| Crystal | Symmetry | Functional | Bulk modulus [GPa] |
|---|---|---|---|
| Sc2Mg3Ag3 | R3m, no. 160 | r²SCAN | 69 |